compound  space group  theory  calculated band gap with spin-orbit coupling [eV]
NaTeBr4  Cccm  HSE  0.00
orthorhombic Ca<sub>3</sub>Ir<sub>2</sub>Si<sub>3</sub>  Cmcm  r²SCAN  0.00